Simulation summary

Na3Y4CuSe2S6 in Cm, no. 8 was studied in r2SCAN meta-GGA, where its net spin moment equals 0.00 Bohr magnetons per atom.

Within r2SCAN meta-GGA, a (010)-oriented HgAl2SiO6 surface in P2_1/c, no. 14 is found to have an ionization potential (IP) of 7.14 eV.

Within r2SCAN meta-GGA, cobalt digermanide (CoGe2) in Cmce, no. 64 is found to have an elongation of the equilibrium morphology of 1.01, an equilibrium crystal shape (ECS) flatness of 1.01, a percentage of total facet area from the dominant form in the equilibrium morphology of 37 %, an area-weighted mean surface energy from the Wulff construction of 1.22 J/m², a formation energy ΔEf for a 5 nm crystallite of 0.126 eV/atom and a sphericity (Wulff construction) of 0.95.

ZrTaOs2 in Fm-3m was studied in r²SCAN+rVV10, where its bulk modulus B0 equals 265 GPa.

YTiGe in P4/nmm, no. 129 was studied in DFT (PBEsol), where its average vacancy-set energy equals 2.47 eV.

Within r²SCAN+rVV10, Lu4C3 in I-43d, no. 220 is found to have a bulk modulus B0 of 105 GPa.

Ni(BF4)F in Pnma, no. 62 was studied in r²SCAN+U+rVV10, where its shear elastic modulus equals 18 GPa and its E-modulus equals 44 GPa.

Within optB86b-vdW, NaLi5MgTe4 in R3m, no. 160 is found to have a volume per atom of 25.5 Å3/atom.